First-principles data

| Crystal | System | Functional | Remark | Kinetic energy of the departing fragment along the normal (at 13.11 fs) [eV] | Kinetic energy of the departing fragment along the normal (at 23.89 fs) [eV] | Kinetic energy of the departing fragment along the normal (at 38.15 fs) [eV] | Kinetic energy of the departing fragment along the normal (at 53.73 fs) [eV] | Kinetic energy of the departing fragment along the normal (at 71.16 fs) [eV] | Kinetic energy of the departing fragment along the normal (at 87.93 fs) [eV] |
|---|---|---|---|---|---|---|---|---|---|
| initially bare amorphous HfO2, then modified (O replaced by 2 F: 10.0 per nm²) | recoil ejection of HfF from the surface, kick along the outward normal to the group HfF as a whole with ligands that it shared with its neighbours, which has 5 Hf-O, 2 Hf-F and 1 F-Hf bonds to the surface and whose Hf lies 3.97 Å below the highest atom, 1.19 nm² cell at 0 K, one trajectory after a recoil of 21.07 eV, the departing fragment being the kicked atoms with any ligands that hung on them, less any that have broken away | r2SCAN molecular dynamics | may be off, as the trajectory didn't conserve energy well; a learned potential made the glass | 18.43 | 15.09 | 11.96 | 9.69 | 8.01 | 7.06 |